DFT results

compound	symmetry	system	theory	remark	result	expt.
tetragonal titanium germanide Ti2Ge	I4/mcm, tetragonal	-	DFT (PBEsol)	-	resistivity times mean free path, ρλ (along c) 10.82 10⁻¹⁶ Ω m²; energy relative to the P-62m structure 55.15 meV/atom	-
rhombohedral HgGeF6	R-3, rhombohedral	-	DFT (r2SCAN)	without LO-TO splitting	highest zone-center phonon frequency 633 cm⁻¹	-
tetragonal Hf-Ti-Zn-In compound HfTiZnIn	P4mm, tetragonal	-	hybrid DFT (HSE06)	without LO-TO splitting	highest zone-center phonon frequency 218 cm⁻¹	-
tetragonal La-Hg-Zn compound La4Hg3Zn	P4/mmm, tetragonal	at 8 GPa	MS-PBEl	-	density of states within about 0.2 eV of the Fermi level 0.868 states/eV per atom	-
Mg2In	I4/mmm	-	PET-MAD-S 1.6 (machine-learned potential)	-	bulk modulus 43 GPa	-
cubic Zr-Fe-Ga compound ZrFe2Ga	Fm-3m, cubic	on the lattice of TiFe2Ga	DFT (PBEsol)	-	density of states within about 0.2 eV of the Fermi level 1.060 states/eV per atom; mean Fermi velocity 2.161 10⁵ m/s; spin polarisation near the Fermi level -55.73 %; largest spin moment on one atom 0.386 μB	-
orthorhombic Mo-Ru-Ag compound Mo2Ru3Ag3	Amm2, orthorhombic	-	DFT (r2SCAN)	-	formation energy 0.4 eV per atom	-
hawleyite (CdS)	-	+1% biaxial strain in the (110) plane	WC	-	energy relative to the unstrained cell 1.243 meV/atom; mean in-plane stress, positive in tension 0.909 GPa	-
trigonal InAl5P4As2	P3m1, trigonal	-	rMS-RPBEl	-	mean electron effective mass 0.34 electron masses	-
cubic magnesium gallium nitride Mg6Ga2N	Fm-3m, cubic	-	AM05	-	computed band gap 0.0 eV	-
Pt3Sn2Pb	R32	-	N12	-	volume 21 Å³ per atom	-
rhombohedral Al5N2As3	R3m, rhombohedral	-	DFT (PBEsol)	-	formation energy -0.4 eV per atom	-
tetragonal CsKRb2Mg4P4	I4mm, tetragonal	+1% biaxial strain in the (100) plane	hybrid DFT (HSE06)	-	computed band gap 2.2 eV	-
rhombohedral BiAlO3	R3c	+0.8% biaxial strain in the (11-20) plane	DFT (PBEsol)	-	energy relative to the unstrained cell 1.166 meV/atom; mean in-plane stress, positive in tension 2.089 GPa	-
ScIn2GaN4	P3m1	-	MS0	-	volume 14 Å³ per atom	-
trigonal In2Al2P3As	P3m1, trigonal	on the lattice of Ga2Al2P3As	DFT (PBEsol)	-	lowest optical phonon at the zone centre (negative if imaginary) 28.27 cm⁻¹; mean electronic relative permittivity 9.535; long-wavelength refractive index (mean over directions) 3.088	-
tetragonal cesium lead hydride Cs2PbH4	I4/mmm, tetragonal	-	DFT (r2SCAN)	-	formation energy -0.1 eV per atom	-
tetragonal La-Ag-Zn compound La4Ag3Zn	P4/mmm, tetragonal	at 8 GPa	DFT (PBEsol)	-	density of states within about 0.2 eV of the Fermi level 0.938 states/eV per atom	-
Sn4CGe3	Amm2	-	hybrid DFT (HSE06)	-	computed band gap 0.0 eV	-
triclinic Ti-Ta-Mo compound TiTa4Mo	P-1, triclinic	-	DFT (r2SCAN)	-	computed band gap 0.0 eV	-
tetragonal Mg-Pd-Zn compound Mg3PdZn2	P4/mmm, tetragonal	-	HSE12+SOC	-	computed band gap 0.0 eV	-
tetragonal Bi2OS2	P4/nmm, tetragonal	-	vdW-DF-C09	-	volume 22 Å³ per atom	-
orthorhombic Hf-Ni-Cu compound HfNi2Cu3	Cmmm, orthorhombic	-	DFT (PBEsol)	-	density of states within about 0.4 eV of the Fermi level 0.553 states/eV per atom; highest zone-centre vibration of the computed cell 378.5 cm⁻¹	-
ZnCAs2	R-3m	-	TASK	-	density of states within about 0.2 eV of the Fermi level 0.357 states/eV per atom; mean Fermi velocity 7.137 10⁵ m/s	-
orthorhombic V-Nb-Pt compound V3Nb3Pt2	Pmm2, orthorhombic	-	DFT (PBEsol)	-	bulk modulus 227 GPa	-
defect chalcopyrite ZnIn2Se4	-	-	DFT (r2SCAN)	-	lowest optical phonon at the zone centre (negative if imaginary) 67.44 cm⁻¹; mean lattice thermal conductivity at 300 K 5.040 W/(m K); lattice thermal conductivity across the c axis at 300 K 4.698 W/(m K); lattice thermal conductivity along the c axis at 300 K 5.723 W/(m K); mean lattice thermal conductivity at 300 K with a single isotope of each element 5.121 W/(m K)	-
tetragonal B3N2P	I-4m2, tetragonal	at 3 GPa	GFN1-xTB (tight binding)	-	lowest optical phonon at the zone centre (negative if imaginary) 328.5 cm⁻¹	-
chalcopyrite AgAlTe2	-	-	DFT (r2SCAN)	-	lattice constant a 6.375 Å; lattice constant c 12.10 Å; density 5.269 g/cm³; mean distance to the nearest neighbour 2.676 Å; mean distance from Te to its 4 nearest neighbours 2.717 Å	a = 6.309, c = 11.85 Å (chalcopyrite, 298 K)
tetragonal CuIn3Sb2S2	P-4m2, tetragonal	-	HSE12s	without LO-TO splitting	highest zone-center phonon frequency 274 cm⁻¹	-
tetragonal In-Ga-Bi compound InGa2Bi3	I-4m2, tetragonal	-	hybrid DFT (HSE06)	doubtful: it includes the strain energy of another functional's geometry	formation energy 0.0 eV per atom	-
HfVAl2	I4/mmm	-	MS2	doubtful: it includes the strain energy of another functional's geometry	formation energy -0.3 eV per atom	-
rhombohedral lithium hydride LiH	R3m, rhombohedral	-4.5% biaxial strain in the (0001) plane	TPSSh	-	computed band gap 4.3 eV	-